Simulation summary

compound  space group  system  theory  remark  result
bare c(4×4)β-reconstructed GaAs(001) surface  -  reaction H2Se(g) → SeH* + H* (dissociative adsorption) at the two atoms of one dimer (bare As and bare As), the dimer is the middle one of its block, 1.28 nm² cell  r2SCAN+rVV10  -  ΔZPE‡ (transition state minus adsorbed state) -0.04 eV; difference in zero-point energy between the transition state and the separated reactants -0.01 eV; zero-point energy correction to the adsorption energy before reaction 0.03 eV; zero-point vibrational energy (ZPVE) correction to the reaction energy of the product relative to the separated reactants 0.05 eV
interstitial gallium near the interface between amorphous SiO2 and amorphous InGaZnO4 in model 2  -  2.3 Å into the amorphous SiO2 from interface 2, bonded to 5 O at charge +3, bonded to 1 O at charge +1  HISS  one site in one model; shallow levels aren't counted; its depth differs with its charge  stable charge state at the a-InGaZnO4 VBM 3 e; thermodynamically stable charge state for EF at the a-InGaZnO4 CBM 1 e
hafnium diboride  P6/mmm  Al_{i}  PBEsol on r2SCAN geometries  not checked against measurements; may not be converged with the cell's size; it pushes an atom of B off its site  solution energy of Al relative to bulk Al 9.34 eV
gallium mononitride  -  O_{N}–Li_{Ga} complex, charge +1, spin 1, about C1 symmetry, nucleus: N with 3 Ga at 1.90 to 1.92 Å and 1 Li at 1.94 Å, 3.35 Å from the atom with the most spin  HSE06 hybrid DFT  -  atomic p spin population ρp (PAW sphere) 0.064 electrons
SiC  F-43m  Ta on Si's site at the C core of the 30° Shockley partial, Burgers vector 1/6⟨112⟩, line along ⟨110⟩, glide plane (111), core structure: glide set, with its core atoms paired along the line, one defect per 12.3 Å of line  r2SCAN meta-GGA  this method missed its lab check in Si  segregation energy to the dislocation with EF at VBM + 0.49 eV, sign chosen so that positive means attraction 0.93 eV; segregation energy to the dislocation with EF at VBM + 1.72 eV, sign chosen so that positive means attraction 1.83 eV
H2 adsorbed on Mo(110) precovered with 1.7 PhMe per nm²  -  1.75 nm² cell  r2SCAN+rVV10//rev-vdW-DF2  the same calculation in rev-vdW-DF2 missed its lab check on clean surfaces; the search may have missed a lower arrangement of the layer  E_ads (negative if bound) -0.43 eV
amorphous In-Ga-Zn oxide (In:Ga:Zn = 2:1:3)  -  O atom (bonded to 1 In and 3 Zn; 3.89 Å from the defect) at interstitial H (charge +1; as a hydroxyl; nearest metals Ga at 2.2 Å, Zn at 2.4 Å, Zn at 2.6 Å, Ga at 2.9 Å and In at 2.9 Å)  r2SCAN meta-GGA  such values missed their lab check; a learned potential made the glass  ¹⁷O quadrupole coupling constant (C_Q) -1.91 MHz; quadrupole asymmetry parameter η 0.47
m-zirconium(IV) oxide  -  Ni_{Zr}, charge -2, spin 1, about C1 symmetry, nucleus: O with 2 Zr at 2.01 to 2.09 Å and 1 Ni at 2.11 Å, 2.11 Å from the atom with the most spin  PBEsol on HSE06 geometries  -  Fermi contact hyperfine coupling a_iso of ¹⁷O -22.2 MHz; anisotropic ¹⁷O hyperfine coupling constant b (A∥ = a + 2b) -5.17 MHz; ¹⁷O quadrupole coupling constant -2.27 MHz; Voronoi atomic spin population ρ 0.059 electrons
regular Si-O bond near the Si4O5N2/Si(001) interface  -  1.4 Å into the amorphous Si4O5N2 from interface 1, total charge 0, reaction: among the atoms of Si-O + H2, a step that breaks H-H and forms Si-H and O-H  r2SCAN meta-GGA  one path at one site in one model; the products have a lower arrangement; not checked against measurements  ΔE_rxn 1.63 eV
cadmium(II) telluride  -  H_{i}–In_{Cd} complex, charge 0, C3v symmetry, local vibrational mode: the 3rd highest of 3, mostly of atoms other than the defect's H, 2-fold degenerate  r2SCAN meta-GGA  may lie within the host's longitudinal optical band  ν_harm 168 cm⁻¹; harmonic mode frequency ω (64-site supercell, Brillouin zone sampled at one point) 168 cm⁻¹
wurtzite GaN co-doped with Mg (8.33% of cation sites) and Si (8.33% of cation sites)  -  (0001) film at +2% biaxial strain, one quasi-random Ga40Mg4Si4N48 cell, single domain  r2SCAN meta-GGA  not checked against measurements  e33 1.01 C/m2; e31 -0.22 C/m2; e15 -0.16 C/m2; effective thin-film piezoelectric coefficient e31,f -0.48 C/m2
magnesium monoxide  -  Na_{Mg}–Na_{Mg} complex, charge 0, spin 1, about D2h symmetry, nucleus: Mg with 6 O at 2.07 to 2.19 Å, 2.19 Å from the atom with the most spin, mean of 4 alike  HSE06 hybrid DFT  HSE06, which gave the structure, may spread the hole too far; the isotropic part lacks core polarization  ²⁵Mg principal hyperfine coupling constant of smallest magnitude 0.76 MHz; magnesium-25 hyperfine interaction along the principal axis of second-strongest coupling 1.02 MHz; largest-magnitude principal value of the ²⁵Mg hyperfine tensor 1.10 MHz
the reaction SiH3Cl* → SiH3* + Cl* on Si-terminated TaSi2(10-12) precovered with 6.5 I per nm²  -  1.53 nm² cell  r2SCAN+rVV10//rev-vdW-DF2  the same calculation in rev-vdW-DF2 missed its lab check on clean surfaces' barriers; the surface itself rearranges; an adsorbed state may be short-lived; the barrier may be far too high, as the path may not begin at the reactant's lowest pose; the search may have missed a lower arrangement of the layer  intrinsic activation energy of the surface step, from the adsorbed reactant 1.83 eV
A-type lanthanum sesquioxide  -  Sn_{La}, net spin 1 μB at charge -2 and 0 μB at charge -3  DD-r2SCAN  one charge is never the lowest (negative U); the same atoms are lower as another defect; such values missed their lab check  E(q = -2, Req of q = -3) − E(q = -2, Req of q = -2) 0.94 eV; Huang–Rhys factor in charge state -2, starting from the geometry of charge state -3 40; effective harmonic phonon energy of the q = -2 potential energy curve in the -2/-3 configuration coordinate diagram 18 meV; E(q = -3, Req of q = -2) − E(q = -3, Req of q = -3) 1.02 eV; Huang–Rhys factor in charge state -3, starting from the geometry of charge state -2 40; effective harmonic phonon energy of the q = -3 potential energy curve in the -2/-3 configuration coordinate diagram 20 meV
amorphous phase of In-Ga-Zn-O with 2:3:1 cation stoichiometry  -  Zn atom (neighbours O at 1.88, 1.92, 1.96 and 2.13 Å; nearest metal In at 3.03 Å), defect-free, quenched sample 4  LAK ΔSCF on r2SCAN geometries  not checked against measurements; a learned potential made the glass  core-electron binding energy shift ΔCEBE of Zn 2p from the Zn mean in the defect-free film 0.11 eV
gaseous HfCl(NH2)  -  name: amidochlorohafnium  binary-encounter-Bethe (BEB) theory on G0W0 levels//ωB97X-D3(BJ)  not checked against measurements; the spin-orbit correction may lower a closed shell slightly too much  total ionization cross section at an incident electron energy of 8 eV 0.404 Å²; total ionization cross section at an incident electron energy of 10 eV 1.25 Å²; total ionization cross section at an incident electron energy of 12 eV 2.12 Å²; total ionization cross section at an incident electron energy of 15 eV 4.06 Å²; total ionization cross section at an incident electron energy of 20 eV 6.79 Å²; total ionization cross section at an incident electron energy of 30 eV 9.92 Å²
ferroelectric orthorhombic hafnium(IV) oxide  -  Si_{Hf}–C_{O} complex, charge +4, at a 4-fold site of O, C1 symmetry, local vibrational mode: the 2nd highest of 5, mainly a stretch of O-C  HSE06 at r2SCAN's lattice  its lab check passed, but had no case like this  ν_harm 1446 cm⁻¹
[MoO3(C6H5O)(OH)]2- (solvent: water)  -  distorted trigonal bipyramidal, singlet, ligand bound by 1 phenolic O; ligand, in any protonation state: phenolate  B3LYP-D4/C-PCM with no outer waters  -  highest ν_harm 3730 cm⁻¹
Ru(0001) + 1/4 ML O (hcp hollows, 2×2)  -  band of the symmetric Si-C stretch of CH3 bonded to Si (one mode per cell) at the reacting site after the step SiMe3(NMe2) → SiMe3* + NMe2*, 1.0 nm² cell  rev-vdW-DF2  such values missed their lab check in r2SCAN+rVV10; the product may have lower forms  ν̃_harm 605 cm⁻¹
ordered GeSe0.25S0.75  P-1  Cu_{Ge}, an ordered alloy, on the 2i site with 2 S + 1 Se neighbours at a mean 2.48 Å  r2SCAN+rVV10  -  QTAIM charge of the Cu atom with the defect in the 0 charge state 0.55 e; QTAIM charge of the Cu atom with the defect in the -1 charge state 0.45 e; QTAIM charge of the Cu atom with the defect in the -3 charge state 0.27 e
ML WSe2  -  one impact of a neutral 5 eV H atom, incident along the normal, aimed at a point 0.1 Å from the highest W atom, on a line that passes 1.84 Å from Se at the top and 1.87 Å from Se at the top, slab at 0 K, depths below the host's highest atom, negative above it  r2SCAN molecular dynamics  one trajectory, not a mean  slab KE at t = 0.3 fs 0.00 eV; slab KE at t = 2.3 fs 0.00 eV; slab KE at t = 4.3 fs 0.00 eV; slab KE at t = 6.4 fs 0.00 eV; slab KE at t = 8.6 fs 0.00 eV; slab KE at t = 11.4 fs 0.04 eV
4L GaSe (AbbA/BccB/CbbC/BaaB)  -  sites lettered from the bottom, anions in capitals  DFT-LDA  not checked against measurements  a (fixed at the monolayer value) 3.706 Å; electrostatic potential offset between vacuum plateaus (top minus bottom) -60.7 mV; out-of-plane polarization P_2D (positive upward) -0.537 pC/m
otherwise clean AlAs(110)  -  reaction AsH3(g) + CH3* → AsH2* + CH4(g) (exchange with a surface group; the molecule's H atom bonds to the surface group's C atom, and the rest of the molecule stays on the surface) at a surface Al atom, a neighbouring As bears H, 1.36 nm² cell  RPBE//r2SCAN+rVV10  not checked against measurements  precursor-state adsorption energy before reaction (negative = bound) -0.25 eV; energy of the separated products relative to the separated reactants -0.70 eV; reaction energy ΔE, separated reactants → adsorbed products (before desorption) -0.52 eV; E_des of the gaseous product -0.18 eV
exchange reaction WOCl4(g) + GeH4(g) → WH(O)Cl3(g) + GeH3Cl(g)  -  -  ωB97X-D3(BJ)  -  S(TS) − S(separated reactants) at 298 K and 1 bar on the singlet spin surface -141.8 J/(mol K); ZPE contribution to ΔH‡ relative to the separated reactants on the singlet surface 7.1 kJ mol⁻¹
In-Ga-O in the amorphous phase (In:Ga at. ratio 1:5)  -  Ga atom (with a share of the trapped electrons; neighbours O at 1.91, 1.91 and 1.94 Å; nearest metal Ga at 2.49 Å; 2.48 Å from the defect) at an O vacancy holding one H (charge -1; as H on metal; the missing O was bonded to 3 Ga; nearest metals Ga at 1.6 Å, Ga at 1.8 Å, Ga at 2.5 Å, Ga at 3.4 Å and Ga at 3.6 Å)  HSE06 on r2SCAN geometries  such values missed their lab check; a learned potential made the glass; metals trap two of the electrons, and in HSE06 such forms are almost never as stable as charge +1  ⁷¹Ga quadrupolar coupling constant C_Q -23.3 MHz; quadrupole asymmetry parameter η 0.71
Ga-Zn-O in the amorphous phase (Ga:Zn at. ratio 2:1)  -  Ga atom (bonded to 4 O at 1.81 to 1.92 Å), defect-free, quenched sample 7  r2SCAN with semicore states  such values missed their lab check; a learned potential made the glass  ⁷¹Ga quadrupolar coupling constant C_Q -25.4 MHz
aluminium nitride  -  Li_{Al}–Ge_{Al} complex, charge +1, spin 1, about C1 symmetry, nucleus: Ge with 4 N at 1.82 to 1.89 Å, part of the defect, 5.01 Å from the atom with the most spin  DD-PBE0 on HSE06 geometries  the ground state is unsure  germanium-73 quadrupole coupling constant (QCC) 23.5 MHz; Voronoi atomic spin population ρ 0.000 electrons
α-cristobalite SiO2(101) slab with single (Q3) silanols at a coverage of 4.9 nm⁻²  -  C atom (bonded to 3 H and C; one of 8 alike) of intact adsorbed Zr(OiPr)4, coverage 0.61 per nm²  PBEsol ΔSCF on r2SCAN+rVV10 geometries  not checked against measurements; at best metastable, as a reacted form is lower  core-level C 1s binding-energy shift (relative to C bonded to 3 H and C in gaseous Zr(OiPr)4) -0.16 eV
amorphous phase of In-Ga-Zn-O with 1:1:4 cation stoichiometry  -  Zn atom (with a share of the trapped electrons; neighbours O at 1.98, 1.98 and 2.16 Å; nearest metal Zn at 2.51 Å; 1.51 Å from the defect) at an O vacancy (charge 0; the missing O was bonded to 1 In and 3 Zn; nearest metals Zn at 1.5 Å, Zn at 1.6 Å, Zn at 1.6 Å, In at 2.4 Å and Zn at 3.6 Å)  LAK on r2SCAN geometries  such values missed their lab check; a learned potential made the glass  C_Q (e²qQ/h) of ⁶⁷Zn 26.5 MHz; quadrupole asymmetry parameter η 0.71
N vacancy near the interface of SiO2 on polar GaN surfaces  -  3.2 Å into the GaN from interface 2, the N face, (000-1), of GaN against SiO2, at a site bonded to 4 Ga  r2SCAN meta-GGA  one site in one model; the same calculation in HSE06 missed its lab check  +1/-1 CTL relative to the GaN VBM 2.35 eV
bare iridium (111) substrate  -  band of the rock of CH3 bonded to Si (the 3rd highest in wavenumber of 3 such; one mode per cell) at the reacting site before the step SiMe3* → SiMe2* + Me* (earlier: SiMe3(NMe2) dissociates at its bond to NMe2), 1.0 nm² cell  rev-vdW-DF2  such values missed their lab check in r2SCAN+rVV10  ν̃_harm 654 cm⁻¹
first transition state in the aqueous cleavage of the Si-C bond of SiF3-C2H5 (a cluster model of a low-k film, as made or after a plasma) by F⁻  -  3 further explicit waters, etchant at 1 mol/L, associative path; at this point: Si-F forms and Si-O forms  B3LYP-D4/C-PCM  -  Si-C bond distance (bond to the leaving group) 1.862 Å; abs(ν_imag) 93 cm⁻¹